compound; symmetry; system; theory; remark; result
monoclinic indium gallium zinc oxide (InGaZnO4); No. 10; W_In-Zn_Ga complex, chemically ordered cations, lowest-energy relaxed structure in each charge state; DFT-r2SCAN; "the supercell may bias an open shell's anisotropy; not checked against measurements"; "dE_f/dε for biaxial strain in the (001) plane, tension positive, q = 0 8 meV/%; strain derivative of the defect formation energy under uniaxial tension along [100], charge state 0 -8 meV/%"
OH-terminated m-HfO2(-111) (terminal OH: 2.3 nm⁻², bridging OH: 2.3 nm⁻²); -; "surface Hf atom (bonded to 6 O, and to Br of the adsorbate; 1.8 Å below the adsorbate-free surface's top heavy atom) beside the adsorbed product of the step O-H* + O-HfBr3* → (O)2HfBr2* + HBr (earlier: HfBr4 binds at O-H and loses Br as HBr), θ = 0.76 nm⁻²"; HSE06 ΔSCF on r2SCAN+rVV10 geometries; "its lab check passed, but had no case like this; its calibration, in a metal, may not carry over; the product may have lower forms; less sure for a transition metal in a compound"; Hf 4f7/2 XPS binding energy referred to the vacuum level of the surface before adsorption and calibrated to a single measured peak 21.41 eV